{"formula": "S3 W2", "sg": "P21/m, monoclinic", "case": "(001) plane strained biaxially by -0.5%", "xc": "r²SCAN", "volume [Å³ per atom]": 16.6}